First-principles data

gas-phase electron–N2H collision process yielding the NH⁺ fragment ion, a neutral N atom and 2 free electrons, parent molecule: diazenyl radical by B2GP-PLYP-D3(BJ)//ωB97X-D3(BJ) (remark: not checked against measurements; a ground state's spin is unsure; the neutral has a lower form) => thermochemical threshold at 0 K 19.38 eV